DFT results

- BSH (space group #11), on the lattice of BSF: evGW@r2SCAN calculated band gap 6.47 eV
- NiAuIn2 (space group P-3m1): r²SCAN calculated band gap 0.00 eV